{"formula": "RbBeInBr4", "sg": "P21/m", "xc": "r2SCAN+rVV10", "electron effective mass along [010] [m0]": 0.95, "electron effective mass in a direction tilted 18 degrees from the a axis [m0]": 2.0, "electron effective mass me* at 18° from the (001) normal [m0]": 2.3}
{"formula": "Ca2CoScO6", "sg": "P21/c", "xc": "r2SCAN+U", "electron effective mass along [010] [m0]": 1.9, "electron eff. mass (3° off the (100) normal) [m0]": 2.4, "electron effective mass at 3° from the c axis [m0]": 3.6}
{"formula": "RhTe6Cl3", "sg": "R-3c", "xc": "r2SCAN+rVV10", "electron eff. mass (ab plane) [m0]": 1.4, "electron effective mass along c [m0]": 0.58}
{"formula": "CaBiO2F", "sg": "P21/m", "xc": "r²SCAN", "electron effective mass along a [m0]": 0.52, "electron effective mass along [010] [m0]": 0.57}